At the GGA-PBEsol level, a neutral missing germanium atom (site 1 of 2) in Ge2SiN4 (Cc, No. 9) (28-atom simulation cell, with respect to the elemental phases) shows a defect formation enthalpy ΔHf of 8.5 eV.